Calculated properties

Compound  Symmetry  System  Theory  Electron work function [eV]
YNi4In  F-43m  (111) surface, ending in In over Ni  DFT-r2SCAN  4.5
PdNiFe<sub>2</sub>  P4/mmm  (100) slab, terminated by FeNi over FePd  DFT-r2SCAN  4.5
Zr<sub>6</sub>CN<sub>3</sub>  R3  (10-10) slab, terminated by Zr<sub>6</sub>CN<sub>3</sub> over Zr<sub>6</sub>CN<sub>3</sub>  DFT-r2SCAN  3.3
Y3Mg3IrPdCu  P-6  (11-20) surface, ending in Y over Mg  DFT-r2SCAN  3.0